Computed values

Q: What does LDA give for GaB3N2P2 (space group Imm2, No. 44) ((010) plane strained biaxially by +1.6%, remaining dimensions unchanged)?
A: The E(ε) − E(0) is 7.511 meV/atom and the avg. in-plane stress (+ = tension) is 5.261 GPa.